First-principles data

crystal & space group & system & method & remark & result \\
\hline
CCHCCHC adsorbate on Rh(111) & - & - & rev-vdW-DF2 & - & net Bader charge on the adsorbate -0.81 e; work function change on adsorption (one adsorbate per 1.01 nm²) -0.43 eV; highest harmonic wavenumber of the adsorbate 2998 cm-1 \\
amorphous InGaZnO$_4$ cooled from the melt at 3 K/ps & - & O atom (neighbours Ga at 1.87 Å (which has 4 O), In at 2.13 Å (5 O), Zn at 2.15 Å (5 O), In at 2.55 Å (6 O); 3.91 Å from the defect) at interstitial H (charge -1; as H on metal; nearest metals Zn at 1.6 Å, Zn at 1.8 Å, Ga at 3.0 Å, Zn at 3.4 Å and Zn at 3.4 Å) & LAK on r2SCAN geometries & such values missed their lab check; a learned potential made the glass; usually not the lowest form at this charge; includes a lasting rearrangement of the glass & quadrupole coupling C_Q of ¹⁷O -2.62 MHz; field-gradient asymmetry η 0.48 \\
Si(100)-(2×1) slab fully H-capped at the dimers, one H per dimer atom & - & etch step F2(g) → F (on a further Si and a further Si) + F (on the site's own Si), with the surface's Si-Si parted (the first reaction of F2 near the Si-Si dimer bond of (*Si)2(*SiH)SiH), surface unit cell of 1.18 nm² & ωB97M-V//r2SCAN+rVV10 & not checked against measurements & reaction energy (from the separated reactants to the product) -6.06 eV \\
phosphorus-containing [1$\bar{1}$0] symmetric tilt boundary Σ11(332) in bcc molybdenum & - & interstitial solute, areal density 4.3 nm⁻² & LAK + Landauer transport & the same calculation in r2SCAN missed its lab check on pure metals' clean boundaries; the solute changed the boundary's structure; may not be converged & specific resistance added to the clean boundary's 0.376 fΩ m²; specific resistance 1.33 fΩ m²; mean electron reflection probability 60.6 %; Landauer conductance per area 0.4549 ×10¹⁵ S/m² \\
vacancy-compensated Na-doped wurtzite Zn$_{0.67}$Mg$_{0.33}$O (Na on 4.17% of cation sites, vacancies on 2.08% of O sites) & - & unstressed, one Zn$_{30}$Mg$_{16}$Na$_2$O$_{47}$ SQS, +P to −P along the lowest unconstrained path located, 48 f.u. switched & HSE06 on r2SCAN+rVV10 geometries & not checked against measurements; its saddle is one of uniform reversal & switching barrier 55.6 meV per formula unit \\
[Mn(C$_2$H$_4$O$_7$P$_2$)(H$_2$O)$_4$]²⁻(aq) & - & octahedral, sextet, ligand bound by 2 phosphoryl O, protonated at alcohol O; ligand, in any protonation state: 1-hydroxyethane-1,1-diphosphonate & B3LYP-D4/C-PCM with no outer waters & - & shortest bond length from Mn to the ligand's phosphoryl O 2.120 Å; longest bond length from Mn to the ligand's phosphoryl O 2.126 Å; shortest bond length from Mn to water 2.251 Å; longest bond length from Mn to water 2.276 Å \\
gas-phase EI fragmentation pathway TaHCl$_2$ + e⁻ → TaCl$_2$ + H⁺ + 2e⁻ & - & - & r2SCAN-D4//ωB97X-D3(BJ) & not checked against measurements; a ground state's spin is unsure & thermochemical threshold energy at 0 K 16.65 eV \\
reaction Ru(EtCp)(dmpd)(g) + chd(g) → Ru(s) + cyclo[C(CHCH3)CHCHCHCH](g) + cyclo[CH2CH2CH2CH2CHCH](g) + 2 CH3CCH(g) + 1/2 C2H4(g) & - & chd: 1,3-cyclohexadiene, dmpd: 2,4-dimethylpentadienyl & ωB97M(2) with measured sublimation enthalpies & the same calculation in ωB97M-V missed its lab check & reaction enthalpy at 298 K 3.98 eV \\
rutile TiO2 with 2 Ga for Ti and 2 Ta for Ti in 8 formula units & - & lowest arrangement found, stress-free, space group Imm2, the ideal rutile cell's axes a ≤ b & DFT (LDA) & not checked against measurements; functionals disagree on whether it's polar; the cell is polar, so this may be a frozen ferroelectric's response; undoped rutile TiO2 comes out much too soft; includes local shifts around the defects & ionic polarization from formal charges 4.8 μC/cm² \\
Al1 N1 & - & Sb$_{\mathrm{Al}}$, charge state -2, free-carrier scattering neglected, directionally averaged & HSE06 (partly with r2SCAN force constants) + T-matrix and Boltzmann transport & the same calculation in r2SCAN missed its lab check on dopants that give free carriers; the defect's scattering is probably a little low; rough, as it's largely extrapolated to long waves; from a small supercell, whose images affect the defect strongly & lattice thermal conductivity at 300 K (1e21 defects/cm³) 22.5 W/(m K) \\
In1 P1 & - & Mg$_{\mathrm{In}}$, 1×10²⁰ cm⁻³ of defects in the -1 charge state, neglecting phonon-carrier scattering & PBEsol (partly with r2SCAN force constants) + T-matrix and Boltzmann transport & the same calculation in r2SCAN missed its lab check on dopants that give free carriers; the defect's scattering is probably a little low; the change in the bonds probably reaches beyond the atoms calculated & lattice thermal conductivity at 300 K (free paths limited by boundaries to 20 nm) 3.67 W/(m K); lattice thermal conductivity at 300 K (free paths limited by boundaries to 100 nm) 8.04 W/(m K); lattice thermal conductivity at 300 K (free paths limited by boundaries to 1000 nm) 16.5 W/(m K) \\
freestanding ZnO thin film with (11$\bar{2}$0) orientation and 10 cation layers derived from the wurtzite structure (P63mc) & - & H$_2$O uptake: 3 per 29 Å² per face & r2SCAN+rVV10 & not checked against measurements; some molecules are loosely bound and turn easily; sensitive to the arrangement of H & magnitude of the difference between its faces' vacuum levels 0.01 eV; change in ionisation energy from the bare film (from the bulk band edge, mean of both faces) -0.86 eV \\
F-doped amorphous In-Zn-O (one F_O, In:Zn = 1:3) & - & O site originally coordinated by three Zn at 1.95, 2.00 and 2.03 Å and one In at 2.05 Å & HISS & a learned potential made the glass; not checked against measurements; one site in one model; includes a lasting rearrangement of the glass & transition level below conduction band (+1/-1) -1.03 eV \\
isolated Li⁰–Os⁰ atom pair & - & lowest electronic state found, relative to the separated-atom limit & scalar-relativistic CCSD(T) & not checked against measurements; lacks spin-orbit coupling, which matters here & interaction energy (0.7 Å apart) 121.3 eV; interaction energy (0.8 Å apart) 73.06 eV; interaction energy (0.9 Å apart) 44.40 eV; interaction energy (1 Å apart) 27.17 eV; interaction energy (1.1 Å apart) 16.89 eV; interaction energy (1.2 Å apart) 10.82 eV \\
amorphous SiO$_2$ surface bearing 4.1 OH groups per nm² & - & reaction [C2F3O2]* + HfCl4 → Cl* + [C2F3O2]HfCl3 at a full inhibitor layer of CF3COOH (bound by CF3COOH + OH* → C2O2F3* + H2O; 3.4 per nm²), A = 1.45 nm², P = 10 Pa & transition-state theory on rev-vdW-DF2//r2SCAN+rVV10 & not checked against measurements; an unconfirmed saddle; one patch of a glass that a learned potential made; the slab has a lower form; with estimated vibrations & log10 of the net rate per site in s⁻¹, ignoring competing reactions (150 °C) -9.7; log10 of the net rate per site in s⁻¹, ignoring competing reactions (250 °C) -8.0; log10 of the net rate per site in s⁻¹, ignoring competing reactions (350 °C) -6.9 \\
amorphous In-Ga-Zn oxide (In:Ga:Zn = 2:3:1) & - & Ga atom (bonded to 5 O; to 4 O without the defect; 3.66 Å from the defect) at interstitial H (charge -1; as H on metal; nearest metals Ga at 1.6 Å, Zn at 1.7 Å, Ga at 2.5 Å, Ga at 3.0 Å and In at 3.0 Å) & LAK on r2SCAN geometries & such values missed their lab check; a learned potential made the glass; usually not the lowest form at this charge; includes a lasting rearrangement of the glass & quadrupole coupling C_Q of ⁷¹Ga 27.3 MHz \\
gas-phase reaction Zr(NEtMe)4 → Zr(NHMe)(NEtMe)3 + C2H4 & - & - & PBE0-D3(BJ) & not checked against measurements & reaction enthalpy at 298 K 92.2 kJ/mol; reaction entropy at 298 K and 1 bar 168 J/(mol K) \\
non-crystalline In-Zn oxide of metal composition In:Zn = 2:1 & - & In atom (bonded to 4 O and 1 H; to 5 O without the defect; 1.89 Å from the defect) at an O vacancy holding one H (charge +1; as H on metal; the missing O was bonded to 2 In and 2 Zn; nearest metals In at 2.1 Å, Zn at 2.2 Å, Zn at 2.6 Å, In at 2.6 Å and Zn at 3.3 Å) & DFT-r2SCAN & not checked against measurements; a learned potential made the glass; without the cell's charged background, about 0.2 eV higher per unit of positive charge; with the core hole its sign may differ & initial-state In 1s binding-energy shift (relative to its element's mean in the defect-free film) 0.46 eV; initial-state In 1s binding-energy shift (relative to the same atom without the defect) 0.28 eV \\
In$_2$O$_3$(111) (bixbyite, clean surface) & - & surface O atom (bonded to 3 In; 0.5 Å below the surface's top heavy atom; one of 6 alike) & r2SCAN on r2SCAN+rVV10 geometries & - & Bader charge of O (ground state) -1.21 e; Bader charge of O (with the core hole, counting its charge) -0.77 e \\
amorphous Si$_{36}$N$_{22}$C$_{28}$H$_{54}$ (SiCN:H, [H] = 39 at.%) & - & reaction Si-H + HCl → Si-Cl + H2 of one molecule with one Si-H bond, a single 1.49 Å bond taken as typical, Si under attack has 2 Si–H and 2 Si–C bonds, leaving H is bonded to 1 Si & rev-vdW-DF2 on r2SCAN+rVV10 geometries & not checked against measurements; the glass is a bond-switching model & energy of the molecule beside the bond before it reacts (relative to the free gas and the empty glass) -0.60 eV \\
gas-phase reaction Si(CH3)3(OCH(CH2N(CH3)2)(CH3)) → CH3CHCHN(CH3)CH3 + Si(CH3)3(OH) & - & - & transition-state theory on r2SCAN-D4//PBE0-D3(BJ) with Lindemann falloff & the same calculation in ωB97M-V missed its lab check on main-group rates & log10 of the rate constant in s⁻¹ (300 °C, in 100 Pa of N2) -7.8 \\
Si at the Σ9 (221)[1-10] symmetric tilt grain boundary in fcc Ir & - & interstitial, 2.25 solute atoms per nm² & PBEsol+SOC + Landauer transport & the same calculation in r2SCAN missed its lab check on pure metals' clean boundaries; may not be converged & specific resistance added to the clean boundary's 0.062 fΩ m²; specific resistance 0.734 fΩ m²; mean electron reflection probability 57.9 %; Landauer conductance per area 0.7892 ×10¹⁵ S/m² \\
hydroxylated α-Al2O3(0001), with 15.3 bridging OH per nm² & - & Mo atom (in Cl3MoO; bonded to O and 3 Cl, and to 3 O of the surface) of the adsorbed product of the step O-H* + MoOCl4 → O-MoOCl3* + HCl, coverage 0.73 per nm² & r2SCAN ΔSCF on r2SCAN+rVV10 geometries & its lab check passed, but had no case like this; its calibration, in a metal, may not carry over; the product may have lower forms; less sure, as electrons probably drifted into a level that the hole pulls down; functionals disagree widely; less sure for a transition metal in a compound & core-level Mo 3d5/2 binding energy (from the vacuum level of the adsorbate-free surface, calibrated to one measured line) 236.65 eV \\
the gas-phase dissociative ionization e⁻ + HfCl2(OH) → HfCl2⁺ + OH + 2 e⁻ & - & - & CCSD(T)//ωB97X-D3(BJ) & not checked against measurements & thermochemical threshold energy at 0 K 13.27 eV \\
gas-phase dissociation MgMe2 → MgMe + CH3 & - & - & CCSD(T)//ωB97X-D3(BJ) & not checked against measurements & bond dissociation energy at 0 K 2.75 eV \\
ordered Sc$_{0.125}$Al$_{0.875}$N & Cm, monoclinic & C$_{\mathrm{Al}}$, ordered compound, not a random alloy, Wyckoff site 2a, 4 × N at d$_{avg}$ = 1.91 Å & DFT-r2SCAN & - & distance from the C atom to its nearest neighbour, N (charge +1) 1.39 Å; displacement of the C atom from the lattice site (charge +1) 0.64 Å; distance from the C atom to its nearest neighbour, N (charge -2) 1.43 Å; displacement of the C atom from the lattice site (charge -2) 1.16 Å \\
Sb single atom on defective free-standing 1H-MoSe$_2$ monolayer with one missing Mo atom & - & - & r2SCAN+rVV10 & not checked against measurements; the top is a crossing of two electronic states; assumes that the spin changes freely; leaving the opening costs more & barrier to pass through the sheet from its deepest site 2.45 eV \\
a 2-atom Pd cluster on monolayer MoS2 & - & lowest form found, unreacted with the surface & r2SCAN+rVV10 & this method missed its lab check; this method wrongly makes the bulk metal magnetic & energy per atom relative to the bulk metal 1.73 eV \\
wurtzite Al$_{0.83}$Sc$_{0.17}$N alloyed with Ga at 8.33% of the cation sites & - & fully relaxed Al$_{36}$Sc$_8$Ga$_4$N$_{48}$ supercell, one special quasi-random structure & DFT (LDA) & the same calculation in r2SCAN+rVV10 missed its lab check & optical permittivity perpendicular to c 5.01; optical permittivity along c 5.25 \\
Ge (Fd-3m) with B on 1.56% of the Ge sites (6.8×10²⁰ cm⁻³) & - & periodic array of neutral dopants, at the undoped r2SCAN lattice, no spin-orbit coupling, conduction band edge taken at L & DFT-r2SCAN & not checked against measurements & number of free holes per dopant 1 \\
gaseous HfCl3(OEt) & - & name: trichloro(ethoxo)hafnium & ωB97M-V//ωB97X-D3(BJ) & not checked against measurements & vertical ionization energy 11.13 eV; adiabatic ionization energy 10.33 eV; adiabatic electron affinity 0.62 eV; anion vertical detachment energy 2.01 eV \\
V_O in a-In-Ga-Zn-O (In:Ga:Zn = 1:3:2) & - & mean value over samples & HISS + transition-state theory with r2SCAN prefactors & a learned potential made the glass; not checked against measurements & activation energy of the defect's diffusivity (charge +2, 100 to 400 °C) 1.76 eV \\